| Crystal | Symmetry | System | Theory | Density of states within about 0.4 eV of the Fermi level [states/eV per atom] |
|---|---|---|---|---|
| As2Bi2Hf3Zr | P3m1 | Pb on the As site (Pb_As) (next to 6 Hf), 1 in every 8 substituted | HISS | 0.269 |